PET-OMAD-S (machine-learned potential) gives Sn6Cd2TeSe7 (I4/mmm) a Hill-averaged shear modulus GH of 22.08 GPa, a Hill Young's modulus EH of 58.37 GPa, a C11 of 125.6 GPa, a C12 of 18.57 GPa, a C13 of 21.86 GPa and a C33 of 115.4 GPa.

DFT-PBEsol gives CeYCu4In2 intermetallic (P4/mmm) (remark: doubtful) a total magnetic moment per atom of 0.04 μ_B/atom.

mBEEF gives the niobium manganese telluride Nb2MnTe4 (C2/m) (parallel (FM) spin order) a highest spin moment of any atom of 4.110 μB.

DFT (LDA) gives the beryllium zinc lead arsenide BeZnPb2As4 (I-42m) (using the BeZnSn2As4 cell parameters) a D(E) averaged from about 0.2 eV below to about 0.2 eV above EF of 0.076 states/eV per atom.

DFT-PBEsol predicts that GdAgSe2 (I41md) has a highest spin moment of any atom of 6.739 μB.

DFT-r2SCAN predicts that Ga2Al2Te5Se (P1) has a mean atomic volume of 31.0 Å3/atom.

GW (G0W0 from r²SCAN) gives La2PbI2 (R-3m) (+1% biaxial strain in the (001) plane, other dimensions held) a theoretical band gap of 0.68 eV.

PBEsol+DMFT gives Fe3Ni intermetallic (P2/m) (+2% uniaxial deformation along [100], cell otherwise fixed) a largest long-lived d-shell local moment in the paramagnetic state of 1.965 μB and a maximum instantaneous local moment of a d shell of 2.441 μB.